{"formula": "ordered In₀.₅Ga₀.₅Cl₃", "case": "two-dimensional (2D) nanosheet", "xc": "MGGAC", "ionisation energy [eV]": 8.8}